Simulation summary

| crystal | system | functional | remark | initial-state Ga 1s core-level binding energy shift relative to the Ga average in the defect-free film [eV] | Ga 1s BE shift (initial state only, same atom, defective minus pristine) [eV] |
|---|---|---|---|---|---|
| non-crystalline InGaZnO4 formed by cooling at 3 kelvin per picosecond | Ga atom (bonded to 5 O; 2.07 Å from the defect) at an O vacancy holding two H (charge 0; as two H on metals; the missing O was bonded to 3 Ga; nearest metals Ga at 1.6 Å, Ga at 2.1 Å, Ga at 2.8 Å, Ga at 2.9 Å and Zn at 3.3 Å) | r2SCAN | not checked against measurements; a learned potential made the glass; includes a lasting rearrangement of the glass; with the core hole its sign may differ | 0.24 | 0.16 |